{"formula": "hexagonal VZnGa", "sg": "P6_3/mmc, #194", "xc": "OFR2", "magnetization M [μB/atom]": 0.41}
{"formula": "rhombohedral VMn3Se6", "sg": "R-3, #148", "case": "biaxially strained by -1.6% in the (0001) plane", "xc": "PBEsol", "magnetization M [μB/atom]": 0.87}